When the gas-phase reaction AlH2Cl → AlH + HCl is calculated with ωB97M(2)//PBE0-D3(BJ) (remark: not checked against measurements), the heat of reaction at 298 K (ΔH, negative if exothermic) is 271.7 kJ/mol. When the second reaction intermediate (IM2) in the aqueous-phase Si–O scission of the SiO2 model cluster SiF3-OSiH3 by HF (3 further explicit waters, etchant at 1 mol/L, associative path; at this point: adduct) is calculated with ωB97M-V/SMD//B3LYP-D4, the bond order (Wiberg) of the Si–O linkage to the departing fragment is 0.52, the IAO partial charge of the central Si is 1.99 e and the partial charge on the leaving oxygen from intrinsic atomic orbital analysis is -0.97 e.